{"formula": "Cs4Au2PBi", "sg": "No. 38", "case": "fixed Cs4Ag2PBi cell", "xc": "HSE", "strong-absorption onset (α = 10 μm⁻¹) [eV]": 2.180, "reflectance at 589 nm [%]": 29.45, "n at 589 nm": 3.346, "Im(ñ) at 589 nm": 0.286, "n at 193 nm": 1.170, "Im(ñ) at 193 nm": 1.130}
{"formula": "Ag2Li2TiS4", "sg": "I-42m", "xc": "r²SCAN", "strong-absorption onset (α = 10 μm⁻¹) [eV]": 2.510, "reflectance at 589 nm [%]": 24.48, "n at 589 nm": 2.959, "Im(ñ) at 589 nm": 0.004, "n at 193 nm": 2.033, "Im(ñ) at 193 nm": 0.940}